monoclinic Sr2Ru2Ga3 in C2/m, no. 12 was studied in DFT (r2SCAN), where its width of hyperbolic range equals 0.00 eV and its mean interband ε2 from 800 to 2500 nm equals 27.
Within DFT (r2SCAN), tetragonal MgAl2 in I4_1/amd, no. 141 is found to have a width of hyperbolic range of 0.00 eV and a mean interband ε2 from 800 to 2500 nm of 62.
Mg4Rh5In in P4/mmm was studied in DFT (r2SCAN), where its width of hyperbolic range equals 0.00 eV and its mean interband ε2 from 800 to 2500 nm equals 19.
tetragonal Ca5Pt4Ag in P4/mmm, no. 123 was studied in DFT (r2SCAN), where its width of hyperbolic range equals 0.00 eV and its mean interband ε2 from 800 to 2500 nm equals 39.